{"formula": "Mn2Fe5Pd3", "sg": "P2/m", "xc": "AM05+SOC", "remark": "doubtful", "average DOS within approximately ±0.2 eV of the Fermi level [states/eV per atom]": 0.969, "largest single-site spin moment (m_max) [Bohr magnetons]": 2.797, "largest absolute orbital contribution to an atom's magnetic moment [Bohr magnetons]": 0.055}